DFT results

Within r2SCAN, Rh7Pt5 (C2/m) is found to have an average net Bader charge per Rh atom of 0.15 e and an average net Bader charge per Pt atom of -0.22 e.
Mg6Ga3Sn (P21/c) was studied in r2SCAN, where its average net Bader charge per Mg atom equals 1.42 e, its average net Bader charge per Ga atom equals -2.13 e and its average net Bader charge per Sn atom equals -2.14 e.
ScNiZn11 (C2/m) was studied in r2SCAN, where its average net Bader charge per Sc atom equals 1.55 e, its average net Bader charge per Ni atom equals -0.46 e and its average net Bader charge per Zn atom equals -0.10 e.
CsNaNbF6 (P-31c) was studied in r2SCAN, where its average net Bader charge per Cs atom equals 0.96 e, its average net Bader charge per Na atom equals 0.91 e, its average net Bader charge per Nb atom equals 2.71 e and its average net Bader charge per F atom equals -0.76 e.
C3H3NO2S2 (P21/c) was studied in r2SCAN+rVV10, where its average net Bader charge per C atom equals -0.06 e, its average net Bader charge per H atom equals 0.14 e, its average net Bader charge per O atom equals -0.55 e, its average net Bader charge per N atom equals 0.19 e and its average net Bader charge per S atom equals 0.34 e.
Within r2SCAN+rVV10, ordered Rb1.5K0.5AgP (Pm) is found to have an average net Bader charge per Rb atom of 0.72 e, an average net Bader charge per K atom of 0.76 e, an average net Bader charge per Ag atom of -0.21 e and an average net Bader charge per P atom of -1.25 e.
La2Co7 (R-3m) was studied in r2SCAN, where its average net Bader charge per La atom equals 1.26 e and its average net Bader charge per Co atom equals -0.36 e.
Ga2GeBr8 (C2/m) was studied in r2SCAN+rVV10, where its average net Bader charge per Ga atom equals 1.40 e, its average net Bader charge per Ge atom equals 1.02 e and its average net Bader charge per Br atom equals -0.48 e.
Within r2SCAN+U, NaMnCl3 (R-3) is found to have an average net Bader charge per Na atom of 0.89 e, an average net Bader charge per Mn atom of 1.47 e and an average net Bader charge per Cl atom of -0.78 e.
Within r2SCAN, Y6Cu5Zn (Cmmm) is found to have an average net Bader charge per Y atom of 1.50 e, an average net Bader charge per Cu atom of -1.52 e and an average net Bader charge per Zn atom of -1.39 e.
Within r2SCAN, europic fluoride (EuF3) (Pnma) is found to have an average net Bader charge per Eu atom of 2.36 e and an average net Bader charge per F atom of -0.79 e.
Within r2SCAN, Hf4CN3 (R-3m) is found to have an average net Bader charge per Hf atom of 2.05 e, an average net Bader charge per C atom of -2.23 e and an average net Bader charge per N atom of -1.99 e.
Mg14ZnAlO16 (Pmmm) was studied in r2SCAN, where its average net Bader charge per Mg atom equals 1.74 e, its average net Bader charge per Zn atom equals 0.81 e, its average net Bader charge per Al atom equals 2.56 e and its average net Bader charge per O atom equals -1.74 e.
Within r2SCAN+U, TlCoF5 (C2/c) is found to have an average net Bader charge per Tl atom of 1.98 e, an average net Bader charge per Co atom of 1.59 e and an average net Bader charge per F atom of -0.72 e.
Within r2SCAN, ScCu2Zn (Fm-3m) is found to have an average net Bader charge per Sc atom of 1.53 e, an average net Bader charge per Cu atom of -0.67 e and an average net Bader charge per Zn atom of -0.18 e.
Within r2SCAN, Mg2Sb (P4/nmm) is found to have an average net Bader charge per Mg atom of 1.40 e and an average net Bader charge per Sb atom of -2.81 e.
Within r2SCAN, ZrRu4Sn3 (I4/mmm) is found to have an average net Bader charge per Zr atom of 1.62 e, an average net Bader charge per Ru atom of -0.82 e and an average net Bader charge per Sn atom of 0.55 e.
YNi2Ge2 (P4/nmm) was studied in r2SCAN, where its average net Bader charge per Y atom equals 1.75 e, its average net Bader charge per Ni atom equals -0.51 e and its average net Bader charge per Ge atom equals -0.37 e.
Within r2SCAN, Sr2Pt6AlB (R-3m) is found to have an average net Bader charge per Sr atom of 1.42 e, an average net Bader charge per Pt atom of -0.86 e, an average net Bader charge per Al atom of 2.00 e and an average net Bader charge per B atom of 0.29 e.
U(PO4)Cl (Cmcm) was studied in r2SCAN+U, where its average net Bader charge per U atom equals 2.76 e, its average net Bader charge per P atom equals 3.90 e, its average net Bader charge per O atom equals -1.49 e and its average net Bader charge per Cl atom equals -0.68 e.
Within r2SCAN, ordered Na0.5Li0.5NO3 (C2/c) is found to have an average net Bader charge per Na atom of 0.90 e, an average net Bader charge per Li atom of 0.93 e, an average net Bader charge per N atom of 0.91 e and an average net Bader charge per O atom of -0.61 e.
Li4PuO4 (C2/m) was studied in r2SCAN+U, where its average net Bader charge per Li atom equals 0.89 e, its average net Bader charge per Pu atom equals 2.25 e and its average net Bader charge per O atom equals -1.46 e.
RuIrPd (P3m1) was studied in r2SCAN, where its average net Bader charge per Ru atom equals 0.14 e, its average net Bader charge per Ir atom equals -0.12 e and its average net Bader charge per Pd atom equals -0.02 e.
TiVF6 (Fm-3m) was studied in r2SCAN+U, where its average net Bader charge per Ti atom equals 2.53 e, its average net Bader charge per V atom equals 1.82 e and its average net Bader charge per F atom equals -0.73 e.